First-principles data

crystal	case	method	remark	result
silanol-terminated alpha-quartz SiO2 (0001) surface, 9.7 OH nm⁻², all geminal	etch step (*O)SiF3 + HF(g) + HF(g) → *OH + HF(g) + SiF4(g) (HF breaking the last Si-O back bond, with a second HF as the proton's relay; once the site has reacted with 1 HF), 1.44 nm^2 surface supercell	rev-vdW-DF2//r2SCAN+rVV10	not checked against measurements; other bonds change too	ΔE_rxn (separated reactants → separated products) -0.38 eV; ΔE_rxn (separated reactants → adsorbed products, before desorption) -0.37 eV; combined desorption energy of the two gas-phase products 0.00 eV
reaction Ni(tmeda)* → Ni(CH3N(CH3)CH2CHN(CH3)CH3)* + H* on Al-terminated NiAl(100)	tmeda: tetramethylethylenediamine	r2SCAN+rVV10//rev-vdW-DF2	this method puts whole depositions too far uphill	energy change of the surface reaction, each species adsorbed on its own -0.51 eV
the reaction SiI2OC(CH3)(CHC(CH3)(O))* → SiIOC(CH3)(CHC(CH3)(O))* + I* on Sc/Si-terminated ScSi(010) (axes c < a < b)	-	RPBE//rev-vdW-DF2	not checked against measurements	energy change of the surface reaction, each species adsorbed on its own -1.25 eV
Si0.5Ge0.5(100)-(2×1) with one Cl per dimer atom	etch step (*Ge)2(*GeCl)SiCl + Cl(g) → (*Ge)(*GeCl)SiCl2 + *Ge• (Cl• breaking the Si-Ge back bond, from the Si side), Si site with initial d(Si–Cl) = 2.04 Å and d(Si–Ge) = 2.38, 2.39, 2.46 Å, 1.22 nm² supercell	rev-vdW-DF2//r2SCAN+rVV10	not checked against measurements; a structure isn't fully relaxed; its electronic state is in doubt; one random arrangement of the alloy; without the halogen atom's spin-orbit coupling	ΔE from the separated reactants to the product -1.86 eV
amorphous As2Se3	reaction As-Se + H2 → As-H + H-Se of one molecule with one As-Se bond, at one 2.52 Å bond picked for a low product, with the attacked As bonded to 3 Se, and the leaving Se to 2 As at an angle of 87° to the bond	rev-vdW-DF2 on r2SCAN+rVV10 geometries	the same calculation in r2SCAN+rVV10 missed its lab check on reaction energies; a learned potential made the glass	reaction energy ΔE referenced to the isolated molecule and the bare glass, negative if favorable 0.31 eV
reaction Mo(C6H6)2* + O* → Mo(C6H6)* + cyclo[CH(O)CHCHCHCHCH]* on Mo(111)	-	r2SCAN+rVV10//rev-vdW-DF2	this method puts whole depositions too far uphill	energy change of the surface reaction, each species adsorbed on its own -3.33 eV
reaction Hf(CH3O)(MeCp)2(NH2)* → Hf(MeCp)2(NH2)* + CH3O* on Hf/N-terminated HfN(100)	-	RPBE//rev-vdW-DF2	this method puts whole depositions too far uphill	energy change of the surface reaction, each species adsorbed on its own 0.10 eV
otherwise H-covered Si(110)	reaction C2H4(g) → C2H4* (addition to dangling bonds; one C atom bonds to each site) at two top atoms that face each other across a trough (bare Si and bare Si), 1.25 nm² cell	rev-vdW-DF2//r2SCAN+rVV10	not checked against measurements	ΔE_rxn from the separated reactants to the product -2.89 eV
surface reaction Al(CH3)3F_ads → Al(CH3)2F_ads + CH3_ads at the Al/Ru-terminated (110) surface of RuAl	-	r2SCAN+rVV10//rev-vdW-DF2	this method puts whole depositions too far uphill; a bond is so stretched that an adsorbate may be little more than its pieces; the slab's lower magnetic state isn't used	energy change of the surface reaction, each species adsorbed on its own -1.14 eV
H transfer to the surface (Si3H8* → SiH3SiHSiH3* + H*) on the Si-terminated CoSi2(111) slab with a preadsorbed Cl layer of 9.0 atoms nm⁻²	cell cross-section 1.12 nm^2	rev-vdW-DF2	not checked against measurements; the surface itself rearranges; the layer rearranges into a higher form than its reference, and a lower one may exist; may include a further rebuilding of the surface	energy change of the surface reaction, each species adsorbed on its own 0.99 eV
amorphous InGaZnO4	reaction Zn-O + H2S → Zn-SH + H-O of one molecule with one Zn-O bond, at one 2.01 Å bond picked as typical, with the attacked Zn bonded to 4 O, and the leaving O to 2 Zn and 2 In at angles of 107°, 118° and 127° to the bond	r2SCAN+rVV10	this method missed its lab check on reaction energies; a learned potential made the glass; other bonds change too; the search is unsure in glasses with a metal; the molecule falls apart with no barrier	reaction energy ΔE referenced to the isolated molecule and the bare glass, negative if favorable 1.88 eV
reaction Ni(Cp)* → Ni* + (Cp)* on Ni/Si-terminated NiSi(010) (axes b < a < c)	-	optB88-vdW//rev-vdW-DF2	this method puts whole depositions too far uphill	energy change of the surface reaction, each species adsorbed on its own -0.26 eV